r2SCAN with HSE06 band edges predicts that the point defect As_{i} in ferroelectric lithium metatantalate (#161) (remark: a lower state may be missing; the host's gap is unsure) has a (3−/−) CTL above the VBM of 4.53 eV and a (3−/−) CTL below the CBM of 0.91 eV.
r2SCAN with HSE06 band edges predicts that Cd on Cu's site in Cu2O (Pn-3m) (remark: spin-orbit coupling matters here, and is left out; this method missed its lab check) has a (0/+) CTL above the VBM of 1.25 eV, a (0/+) CTL below the CBM of 0.79 eV, a (−/0) CTL above the VBM of 1.78 eV and a (−/0) CTL below the CBM of 0.25 eV.
HSE predicts that the point defect Ni_{i} in zinc-blende gallium(III) antimonide (#216) (remark: an unsure finite-size correction; a lower state may be missing; spin-orbit coupling matters here, and is left out; less sure for a partly filled d or f shell; this method missed its lab check) has a (0/+) CTL above the VBM of 0.29 eV and a (0/+) CTL below the CBM of 0.59 eV.
r2SCAN with HSE06 band edges predicts that the point defect Ru_{Ge} in alpha-quartz germanium(IV) oxide (remark: not converged with the cell's size; less sure for a partly filled d or f shell; an unsure finite-size correction; the carriers may be the host's own; a charge may not be stable; the host's gap may be too narrow) has a (2+/3+) CTL above the VBM of 0.44 eV and a (2+/3+) CTL below the CBM of 5.05 eV.
DD-r2SCAN predicts that the F_{C}-v_{Si} associate in 4H-carborundum (#186) (on the hexagonal site of C and the quasi-cubic site of Si, magnetic moment 0 μB at charge -1 and 1 μB at charge -2, metastable configuration at charge -2) has a (2−/−) CTL above the VBM of 2.83 eV and a (2−/−) CTL below the CBM of 0.67 eV.
r2SCAN+rVV10 gives an adatom of H on free-standing monolayer antimonene (buckled honeycomb) (remark: such values missed their lab check) a (0/+) CTL above the VBM of 0.32 eV, a (0/+) CTL below the CBM of 1.18 eV, a Fermi-level position of the +1/0 charge-state transition, with the vacuum level as zero of -4.75 eV, a (−/0) CTL above the VBM of 1.15 eV, a (−/0) CTL below the CBM of 0.35 eV and a Fermi-level position of the 0/-1 charge-state transition, with the vacuum level as zero of -3.92 eV.
rev-vdW-DF2 predicts that Mo on an outer site of N in free-standing monolayer MoSi2N4 (remark: such values missed their lab check) has a (−/0) CTL above the VBM of 1.62 eV, a (−/0) CTL below the CBM of 0.15 eV and a Fermi-level position of the 0/-1 charge-state transition, with the vacuum level as zero of -3.96 eV.
HSE gives the point defect v_{Si} in β-trisilicon tetranitride (#176) (spin magnetic moments of 2 and 1 μB in charge states 0 and -1, respectively) a (−/0) CTL above the VBM of 1.21 eV and a (−/0) CTL below the CBM of 4.56 eV.